| crystal | space group | method | remark | calculated onset–gap separation (E$_{onset}$ − E$_{gap}$) [eV] | direct absorption edge (α = 10 μm⁻¹) [eV] | 589 nm absorption coefficient due to k-conserving transitions [per μm] | ideal PCE at 0.5 μm absorber thickness (direct transitions only) [%] |
|---|---|---|---|---|---|---|---|
| rhombohedral Ba$_{2}$BiI | R$\bar{3}$m | r2SCAN shifted to the HSE06 gap + spin-orbit coupling | - | 0.22 | 1.78 | 17 | 24.3 |
| SrCu2O4 | I41/a | r2SCAN shifted to the HSE06 gap | - | 0.11 | 2.58 | 0.00 | 13.8 |
| KBa2AsO | P4/mmm | r2SCAN+rVV10 shifted to the HSE06 gap | - | 0.04 | 2.41 | 6.5 | 29.6 |
| monoclinic Ba$_{2}$PuTaO$_{6}$ | C2/m | r2SCAN shifted to the HSE06 gap | - | 0.10 | 2.84 | 0.00 | 9.5 |
| monoclinic TlIn$_{2}$GaCl$_{4}$ | P2/m | r2SCAN+rVV10 shifted to the HSE06 gap | - | 0.15 | 3.10 | 0.53 | 18.6 |
| orthorhombic Ag$_{2}$BiGaS$_{4}$ | Pmn2$_{1}$ | r2SCAN shifted to the HSE06 gap | - | 0.46 | 2.79 | 0.00 | 12.2 |
| monoclinic Na$_{3}$ErBi$_{2}$Se$_{6}$ | C2/m | r2SCAN+rVV10 shifted to the HSE06 gap | 4f levels left out | 0.53 | 2.96 | 0.00 | 5.7 |
| rhombohedral YInSe$_{3}$ | R3m | r2SCAN+rVV10 shifted to the HSE06 gap | - | 0.24 | 3.07 | 3.0 | 25.2 |